Calculated properties

formula; space group; theory; result
Mg₃MnRh₄; Im3̄m, cubic; r2SCAN; "density 7.78 g/cm3; decomposition energy (negative if stable) -4 meV/atom; cohesive energy 4.24 eV per atom; D(EF) 0.46 per eV per atom"
LuNbN₂; Pnma, orthorhombic; r2SCAN; "MFP below which phonons contribute 50% of κ_lat at room temperature (r²SCAN, BTE) 42.2 nm; four-phonon contribution to the total scattering rate of heat-carrying phonons at room temperature (r2SCAN) 2.96 %"